Simulation summary

With DD-PBE0 on HSE06 geometries, we obtain for N on O's site next to N on O's site in alpha-quartz GeO2 [P3121] (charge -1, spin 1/2, about C1 symmetry, nucleus: Ge with 3 O at 1.74 to 1.77 Å and 1 N at 1.81 Å, 1.81 Å from the atom with the most spin) (remark: this charge is never the stable one) a CQ(⁷³Ge) of 31.7 MHz and a spin density integrated over the atom's Voronoi cell of -0.003 electrons.
Calculations on the complex formed by a Ga dopant on a Zr site and a Ge dopant on a Zr site in monoclinic O2Zr (charge 0, spin 1/2, about C1 symmetry, nucleus: Ge with 6 O at 1.87 to 2.00 Å, part of the defect, 1.88 Å from the atom with the most spin) with r2SCAN on HSE06 geometries (remark: a lower, rearranged state exists) yield a CQ(⁷³Ge) of -10.8 MHz and a spin density integrated over the atom's Voronoi cell of -0.008 electrons.
Calculations on Ge on C's site next to S on C's site in C [Fd-3m] (charge -1, spin 1/2, about Cs symmetry, nucleus: Ge with 3 C at 1.77 to 1.78 Å and 1 S at 1.98 Å, part of the defect, 2.71 Å from the atom with the most spin) with r2SCAN on HSE06 geometries yield a CQ(⁷³Ge) of -14.8 MHz and a spin density integrated over the atom's Voronoi cell of 0.006 electrons.